First-principles data

At the r²SCAN+rVV10 with HSE06 band edges level, a substitutional N impurity at the P site in PSrTe3 (space group P21/c, No. 14) shows a zero phonon line (hole capture at charge -1) of 1.32 eV, a relaxation energy (hole capture at charge -1) of 0.69 eV, a mean phonon energy (hole capture at charge -1) of 13 meV, a lower bound on the Huang Rhys factor (hole capture at charge -1) of 54.9, a classical barrier to nonradiative capture (hole capture at charge -1) of 0.14 eV and an emission peak if radiative (hole capture at charge -1) of 0.63 eV.
At the r²SCAN with HSE06 band edges level, O vacancy in La3Ga5SnO14 (space group P321) (site 6g at 0.08 0.23 0.76) (remark: further charges may be stable; By its imaginary polar vibration the perfect crystal would distort at 0 K, and these numbers are for the undistorted form) shows a zero phonon line (hole capture at charge 0) of 2.65 eV, a relaxation energy (hole capture at charge 0) of 1.29 eV, a mean phonon energy (hole capture at charge 0) of 42 meV, a lower bound on the Huang Rhys factor (hole capture at charge 0) of 30.5, a classical barrier to nonradiative capture (hole capture at charge 0) of 0.35 eV and an emission peak if radiative (hole capture at charge 0) of 1.35 eV.
At the r²SCAN with HSE06 band edges level, a missing In atom in In2O5Ra2 (space group Ima2, No. 46) (at (0.25, 0.56, 0.02) on the 4b Wyckoff position) (remark: further charges may be stable) shows a zero phonon line (hole capture at charge -1) of 1.22 eV, a relaxation energy (hole capture at charge -1) of 0.83 eV, a mean phonon energy (hole capture at charge -1) of 48 meV, a lower bound on the Huang Rhys factor (hole capture at charge -1) of 17.4 and a classical barrier to nonradiative capture (hole capture at charge -1) of 0.04 eV.
At the r²SCAN with HSE06 band edges level, Mo on Sc's site in CsScMo2O8 (space group P-3m1) (remark: further charges may be stable) shows a zero phonon line (electron capture at charge +2) of 2.99 eV, a relaxation energy (electron capture at charge +2) of 0.64 eV, a mean phonon energy (electron capture at charge +2) of 104 meV, a lower bound on the Huang Rhys factor (electron capture at charge +2) of 6.2, a classical barrier to nonradiative capture (electron capture at charge +2) of 2.14 eV and an emission peak if radiative (electron capture at charge +2) of 2.34 eV.
According to r²SCAN with HSE06 band edges, Ti in an interstitial position in monoclinic hafnia (space group P21/c, No. 14) has a zero phonon line (hole capture at charge +2) of 3.11 eV, a relaxation energy (hole capture at charge +2) of 0.85 eV, a mean phonon energy (hole capture at charge +2) of 62 meV, a lower bound on the Huang Rhys factor (hole capture at charge +2) of 13.8, a classical barrier to nonradiative capture (hole capture at charge +2) of 1.50 eV and an emission peak if radiative (hole capture at charge +2) of 2.26 eV.
At the r²SCAN+rVV10 with HSE06 band edges level, F on I's site in rhombohedral BiI3 (space group R-3) shows a zero phonon line (hole capture at charge -2) of 1.98 eV, a relaxation energy (hole capture at charge -2) of 0.63 eV, an emission peak if radiative (hole capture at charge -2) of 1.35 eV and an emission width at 300 K (hole capture at charge -2) of 0.43 eV.
According to r²SCAN with HSE06 band edges, a native S interstitial in N12P6SZn4 (space group I-43m, No. 217) has a zero phonon line (hole capture at charge -1) of 4.07 eV, a relaxation energy (hole capture at charge -1) of 1.38 eV, a mean phonon energy (hole capture at charge -1) of 37 meV, a lower bound on the Huang Rhys factor (hole capture at charge -1) of 36.9, a classical barrier to nonradiative capture (hole capture at charge -1) of 1.32 eV and an emission peak if radiative (hole capture at charge -1) of 2.69 eV.
At the r²SCAN with HSE06 band edges level, H in an interstitial position in Mg2N3V (space group Cmc21, No. 36) shows a zero phonon line (hole capture at charge 0) of 2.44 eV, a relaxation energy (hole capture at charge 0) of 0.46 eV, a mean phonon energy (hole capture at charge 0) of 94 meV, a lower bound on the Huang Rhys factor (hole capture at charge 0) of 4.9, a classical barrier to nonradiative capture (hole capture at charge 0) of 2.13 eV and an emission peak if radiative (hole capture at charge 0) of 1.98 eV.